Simulation summary

reactant complex of the gas-phase reaction Ru(cyclo[CHCHCHCHN])(EtCp) + SiF(OSiH3)3 → Ru(EtCp)F + Si(OSiH3)3(cyclo[NCHCHCHCH]), singlet; second reactant: a molecular model of a fluoride; surface modeled: silica / ωB97X-D3(BJ) / r_Ru–N (bond cleaved in the reaction): 2.14 Å / Ru–N Mayer BO (bond cleaved in the reaction): 0.34 / r_Si–F (bond cleaved in the reaction): 1.63 Å / Si–F Mayer BO (bond cleaved in the reaction): 0.99 / Ru–F separation for the bond created by the reaction: 3.70 Å / Ru-F MBO (bond formed on reaction): 0.00
electron-induced loss of a singly charged hydrogen cation from gas-phase SiHF2Br leaving neutral SiF2Br and 2 free electrons / ωB97M-V//ωB97X-D3(BJ) (remark: not checked against measurements) / thermochemical threshold Eth(0 K): 17.53 eV
inner-site Mo_N defect in an isolated MoSi2N4 monolayer / r2SCAN+rVV10 / lowest-energy charge state for a mid-gap Fermi level: 0.00 e
intermediate in the aqueous oxidation of the Si-Sn bond of Si(OH)3-SnH3 (a cluster model of SiGeSn) by HO2⁻, 3 further explicit waters, etchant at 1 mol/L, multistep oxidation; at this point: adduct / ωB97M-V/SMD//B3LYP-D4 / Wiberg index of the scissile Si–Sn bond to the leaving group: 0.57 / q_IAO(central Si): 1.65 e / leaving-tin IAO charge: 0.19 e